Computed values

compound, symmetry, theory, total magnetic moment per atom [Bohr magnetons per atom]
Sb4Se3S3, P21/m, r2SCAN+rVV10, 0.0
Th2N3H, P3m1, HSE06, 0.0